{"formula": "Sr3SeTe2", "sg": "Immm", "case": "(100) surface, 9.1 Å film", "xc": "AM05", "remark": "doubtful: it includes the strain energy of another functional's geometry", "surface energy [J/m2]": 0.64}